* indium nitride InN: PET-OMAD-S (machine-learned potential) bulk modulus B 130 GPa; vs measured: bulk modulus 139 GPa (wurtzite, X-ray)
* CuAu-ordered InGaP2 (space group P-4m2): PET-OMAD-S (machine-learned potential) bulk modulus B 71 GPa